* MgLaCuGa (F-43m), magnesium-site indium, 1/8 substitution: DFT (PBEsol) substitution energy -0.18 eV
* CuTiGe (I4/mmm), Bi substituting for Ge, 1 in 18: DFT (PBEsol) density of states within about 0.4 eV of the Fermi level 0.423 states/eV per atom